Calculations on Fe$_4$GeSiZr in Cmmm with rVV10 (remark: doubtful: it includes the strain energy of another functional's geometry) yield an excess enthalpy over a mechanical mixture of P42/mnm ZrFe$_4$Si$_2$ and P42/mnm ZrFe$_4$Ge$_2$ of 2.845 meV atom⁻¹.
With DFT (PBEsol), we obtain for Fe$_8$GeSi$_3$Zr$_2$ in Amm2 an excess enthalpy over a mechanical mixture of P42/mnm ZrFe$_4$Si$_2$ and P42/mnm ZrFe$_4$Ge$_2$ of 0.445 meV atom⁻¹, a Poisson's ratio (Voigt–Reuss–Hill average) of 0.296, an isotropic aggregate V$_P$ of 6.796 km s⁻¹, a transverse sound velocity v$_t$ of the polycrystalline aggregate of 3.656 km s⁻¹ and a Debye temperature (elastic) of 524.8 K.